First-principles data

According to transition-state theory on rev-vdW-DF2//r2SCAN+rVV10, the etch step *ReO + *O → ReO2(g) (the Re is an adatom, and takes O from the terrace) on Re(0001) with a terrace O coverage of 3.8 nm⁻² (A = 1.05 nm² per surface cell) (remark: not checked against measurements; the products lie above the transition state) has a log10 of the rate constant of crossing the barrier in s⁻¹ (25 °C) of 2.7, a log10 of the rate constant of crossing the barrier in s⁻¹ (250 °C) of 6.8 and a log10 of the rate constant of crossing the barrier in s⁻¹ (600 °C) of 9.0.
According to PBEsol on r2SCAN geometries, the model's 28 N atoms bonded to five Ti in the electrode in a stack of monoclinic HfO2(010) between TiN(001) electrodes with 7.5 more O per nm² (remark: atoms' shifts narrowly missed their lab check; one small model of the interface) has a mean initial-state N 1s binding-energy shift (relative to the mean line inside the electrode) of -0.71 eV, a lowest initial-state N 1s binding-energy shift (relative to the mean line inside the electrode) of -1.03 eV and a highest initial-state N 1s binding-energy shift (relative to the mean line inside the electrode) of -0.32 eV.
According to DFT-PBEsol, the Cu impurity on the (111) surface of Pt [Fm-3m, cubic] (unreconstructed stepped (332) surface with 12.8 Å wide terraces separated by close-packed, {111}-microfaceted B steps, one Cu every 8.3 Å along the step direction) (remark: not checked against measurements) has a binding energy to the step (from its best terrace site to its best step site, positive if it gathers at steps) of 0.22 eV, a change in the step energy per length (on moving the Cu from the terrace to the step) of -27 meV/Å, a log10 of the ratio of its best step site's occupancy to its best terrace site's (dilute Boltzmann estimate at 25 °C) of 3.7, a log10 of the ratio of its best step site's occupancy to its best terrace site's (dilute Boltzmann estimate at 200 °C) of 2.4 and a log10 of the ratio of its best step site's occupancy to its best terrace site's (dilute Boltzmann estimate at 400 °C) of 1.7.
According to r2SCAN+rVV10, the removal of one surface atom as InCl(g) on InP(110) surface carrying 1.4 adsorbed chlorine atoms per nm², with no adsorbates beforehand (A = 1.47 nm² per surface cell) (remark: not checked against measurements; an upper bound) has a removal energy (at the easiest site found, with any ligands taken from the surface) of 2.83 eV.
According to hybrid DFT (HSE06), W on Hf's site near the interface of amorphous HfO2 on amorphous InGa3Zn2O8 (0.6 Å into the amorphous HfO2 from interface 2, at a site bonded to 6 O) (remark: one site in one model; this method missed its lab check) has a vertical level above valence band of amorphous InGa3Zn2O8 (charge +1 to +2) of 1.69 eV, a relaxation energy after the vertical transition (charge +1 to +2) of 1.07 eV and a mass-weighted displacement ΔQ between the charge states (+2/+1) of 2.9 amu^½ Å.
According to LAK on r2SCAN geometries, a Zn atom (bonded to 4 O; 3.24 Å from the defect) at an O vacancy holding one H (charge +1; as H on metal; the missing O was bonded to 2 In and 2 Zn; nearest metals Zn at 2.0 Å, Zn at 2.0 Å, In at 2.1 Å, Zn at 3.2 Å and Ga at 3.3 Å) in melt-quenched amorphous InGaZnO4 (quench rate 270 K/ps) (remark: such values missed their lab check; a learned potential made the glass; includes a lasting rearrangement of the glass) has a quadrupole coupling C_Q of ⁶⁷Zn of 13.4 MHz.
At the PBE0-D3(BJ)//ωB97X-D3(BJ) level, F⁺ fragment ion production via e⁻ + HfF2 → HfF + F⁺ + 2e⁻ in the gas phase (remark: not checked against measurements; the spin-orbit correction may lower a closed shell slightly too much) shows a thermochemical threshold energy at 0 K of 24.01 eV.
At the DFT-PBEsol level, polar orthorhombic (Pca21) HfO2 with Be on 3.12% of the cation sites and compensating vacancies on 1.56% of the O sites (Hf31BeO63 SQS (one configuration), (001) film, in-plane strain 0% biaxial, single domain, long axis labelled 1, polarization axis labelled 3 with its sense taken from the fluorite parent) (remark: not checked against measurements) shows an elastic constant C44 of 85 GPa, an elastic constant C55 of 81 GPa and an elastic constant C66 of 121 GPa.
At the r2SCAN-D4//ωB97X-D3(BJ) level, the gas-phase dissociative ionization e⁻ + WPhF5 → WPhF4 + F⁺ + 2 e⁻ (remark: not checked against measurements) shows a thermochemical threshold energy at 0 K of 21.97 eV.
According to DFT-PBEsol, a 3-atom Sn cluster on Cu(111) (unreacted with the surface) (remark: the same calculation in r2SCAN+rVV10 missed its lab check) has an energy of the heaped or upright form less the flat-lying form of 1.38 eV.
At the DFT (r2SCAN) level, polar orthorhombic (Pca21) ZrO2 with Y on 6.25% of the cation sites and Ta on 6.25% of the cation sites (fully relaxed, one Zr28Y2Ta2O64 SQS, uniform switching through the tetragonal P4_2/nmc structure) (remark: not checked against measurements) shows a switching barrier of 36.3 meV per formula unit, an energy of the reversed state relative to the start, with the dopants left in place of -3.6 meV per formula unit and a spontaneous polarization (half the charge switched along c) of 50.8 μC/cm².
At the DFT-PBEsol level, monoclinic (P21/c) HfO2 with Sn on 6.25% of the cation sites (clamped to the polar phase's (111) plane at -2% biaxial strain, in its own lowest orientation, one quasi-random Hf30Sn2O64 cell) (remark: not checked against measurements; the monoclinic phase is strongly distorted) shows a shortest edge of the pseudocubic cell of 5.018 Å, a middle edge of the pseudocubic cell of 5.141 Å and a longest edge of the pseudocubic cell of 5.347 Å.
At the CCSD(T)//ωB97X-D3(BJ) level, the dissociation of gaseous AlCl2(NSi2H6) into AlCl2 and NSi2H6 (remark: not checked against measurements) shows a bond dissociation energy at 0 K of 4.89 eV.
At the LAK on r2SCAN geometries level, an In atom (bonded to 6 O; 2.67 Å from the defect) at interstitial H (charge -1; as a hydroxyl; nearest metals In at 2.7 Å, In at 2.7 Å, In at 2.9 Å, In at 3.0 Å and Ga at 3.0 Å) in amorphous oxide with a metal composition of In:Ga:Zn = 3:1:1 (remark: such values missed their lab check, which had only other elements; a learned potential made the glass; metals trap two of the electrons, and in HSE06 such forms are almost never as stable as charge +1) shows a quadrupole coupling C_Q of ¹¹⁵In of -83 MHz.
At the a collision-limit estimate on ωB97M(2)//PBE0-D3(BJ) level, the gas-phase reaction AlCl2(NHiPr) → AlCl2 + NHiPr (remark: not checked against measurements) shows a log10 of an upper bound on the high-pressure rate constant in s⁻¹ (200 °C) of -26.9, a log10 of an upper bound on the high-pressure rate constant in s⁻¹ (300 °C) of -18.7 and a log10 of an upper bound on the high-pressure rate constant in s⁻¹ (400 °C) of -12.9.
At the one-shot HSE06 on r2SCAN+rVV10 orbitals and geometries level, a free-standing (100) film of 6 cation layers cut from monoclinic (P21/c) Hf0.5Zr0.5O2 (Hf and Zr in alternate planes, 2×1 cell, bare) (remark: not checked against measurements; the k-mesh can miss a band edge) shows an electron affinity (from the bulk band edge, mean of both faces) of 3.12 eV.